C₂₆H₁₂S₈ [P-1]
functional: PBEsol+D3
remark: doubtful: the cell may not be fully relaxed
harmonic average of the effective mass of holes over crystal directions: 1.184 m_e

MoTa₂Se₃Te₃ [P3m1]
functional: r2SCAN+rVV10
ρ: 8.167 g/cm3
mean distance to the closest neighbouring atom: 2.666 angstrom
lattice parameter a: 3.539 angstrom
unit-cell edge length c: 20.20 angstrom
mean distance d_avg of the 6 nearest atoms from the Ta site: 2.646 angstrom

indium zinc oxide In₂Zn₂O₅ [P-3m1]
functional: DFT-LDA
average electron effective mass: 0.20 m_e

tantalum niobium sulfide TaNbS₈ [P422]
functional: HSE06 hybrid DFT
theoretical band-gap energy: 0.0 eV

cadmium tin sulfide CdSnS [P2₁/m]
functional: mTASK
DOS near E_F (about ±0.2 eV): 0.209 states/eV per atom

Ag₅Cu₃ intermetallic [P2/m], -0.8% isotropic strain within the (001) plane
functional: HSE06 hybrid DFT
DOS near E_F (about ±0.2 eV): 0.229 states/eV per atom

Sc2Rh4ZnAl [R-3m], on the lattice of Sc2Rh4ZnSn
functional: r2SCAN meta-GGA
DOS near E_F (about ±0.2 eV): 0.320 states/eV per atom
isotropic shear modulus μ (Hill approximation): 67.31 GPa
isotropic Young's modulus in the Voigt–Reuss–Hill (VRH) scheme: 173.5 GPa
elastic modulus C11: 227.0 GPa
elastic modulus C12: 93.11 GPa
elastic modulus C13: 91.55 GPa

Co₂Cu₄Al intermetallic [C2/m], -3% isotropic strain within the (001) plane
functional: GGA-PBEsol
lattice parameter a: 10.18 angstrom
length of lattice vector b: 2.511 angstrom
unit-cell edge length c: 6.317 angstrom
ρ: 8.615 g/cm3
mean distance to the closest neighbouring atom: 2.400 angstrom
d_min(Co–first shell): 2.323 angstrom